melt-quenched amorphous InGaZnO₄ (quench rate 270 K/ps), Ga atom (bonded to 4 O at 1.84 to 1.91 Å), defect-free, quenched sample 2 | r2SCAN with semicore states (remark: such values missed their lab check; a learned potential made the glass; the sign means little, as η is near 1) | ⁷¹Ga QCC (C_Q): -19.6 MHz
glassy Ga₂O₃, Ga atom (bonded to 5 O; 3.47 Å from the defect) at an O vacancy (charge +2; the missing O was bonded to 3 Ga; nearest metals Ga at 1.7 Å, Ga at 2.0 Å, Ga at 2.0 Å, Ga at 3.0 Å and Ga at 3.5 Å) | HSE06 on r2SCAN geometries (remark: such values missed their lab check; a learned potential made the glass; includes a lasting rearrangement of the glass) | ⁷¹Ga QCC (C_Q): -21.2 MHz
amorphous oxide with a metal composition of In:Ga:Zn = 2:1:1, Ga atom (bonded to 4 O; 3.83 Å from the defect) at interstitial H (charge +1; as a hydroxyl; nearest metals In at 2.4 Å, In at 2.5 Å, Ga at 2.6 Å, In at 2.8 Å and In at 3.0 Å) | r2SCAN (remark: such values missed their lab check; a learned potential made the glass) | ⁷¹Ga QCC (C_Q): 18.0 MHz | ηQ: 0.85
amorphous oxide with a metal composition of In:Ga:Zn = 1:3:2, Ga atom (bonded to 4 O; 3.51 Å from the defect) at an O vacancy holding two H (charge 0; as two H on metals; the missing O was bonded to 2 In, 1 Ga and 1 Zn; nearest metals In at 1.6 Å, Ga at 1.8 Å, Zn at 2.7 Å, In at 3.3 Å and Ga at 3.8 Å) | HSE06 on r2SCAN geometries (remark: such values missed their lab check; a learned potential made the glass; the structure isn't a minimum in HSE06; includes a lasting rearrangement of the glass) | ⁷¹Ga QCC (C_Q): 21.7 MHz
amorphous oxide with a metal composition of In:Ga:Zn = 1:2:1, Ga atom (bonded to 4 O at 1.80 to 1.85 Å) (the lower in coupling of 2 such), defect-free, quenched sample 3 | r2SCAN with semicore states (remark: such values missed their lab check; a learned potential made the glass) | ⁷¹Ga QCC (C_Q): -12.6 MHz
a-Ga-Zn-O (cation ratio Ga:Zn = 1:2), Ga atom (bonded to 4 O; 3.90 Å from the defect) at interstitial H (charge +1; as a hydroxyl; nearest metals Zn at 2.5 Å, Zn at 2.5 Å, Zn at 2.5 Å, Zn at 2.9 Å and Ga at 2.9 Å) | r2SCAN (remark: such values missed their lab check; a learned potential made the glass; the sign means little, as η is near 1) | ⁷¹Ga QCC (C_Q): 15.9 MHz | ηQ: 1
amorphous oxide with a metal composition of In:Ga:Zn = 3:1:2, Ga atom (neighbours O at 1.87, 1.88, 1.91 and 2.08 Å; H at 1.77 Å; nearest metal In at 3.11 Å; 1.77 Å from the defect) at interstitial H (charge -1; as H on metal; nearest metals Ga at 1.8 Å, In at 1.8 Å, Zn at 2.9 Å, In at 3.0 Å and In at 3.3 Å) | LAK on r2SCAN geometries (remark: such values missed their lab check; a learned potential made the glass; usually not the lowest form at this charge) | ⁷¹Ga QCC (C_Q): 18.9 MHz | ηQ: 0.28
amorphous oxide with a metal composition of In:Ga:Zn = 10:1:1, Ga atom (bonded to 5 O at 1.89 to 2.04 Å), defect-free, quenched sample 3 | r2SCAN (remark: such values missed their lab check; a learned potential made the glass) | ⁷¹Ga QCC (C_Q): -9.1 MHz | ηQ: 0.31